DFT results

Task: estimate the PW6B95-D3(BJ)//ωB97X-D3(BJ) result for the gas-phase oxidative addition Ru(chd)(CO)2 + Si2H6 → Ru(SiH3)2(chd)(CO)2 (chd: 1,3-cyclohexadiene) (remark: the same calculation in ωB97M-V missed its lab check on transition metals' reaction enthalpies; the path may end in a higher isomer of the product).
Answer: ΔH of reaction at 298 K -142.8 kJ/mol

Q: What does ωB97M(2)//PBE0-D3(BJ) give for the gas-phase reaction AlH2I → AlH2 + I (remark: not checked against measurements)?
A: The molar reaction enthalpy at 298 K is 354.8 kJ/mol.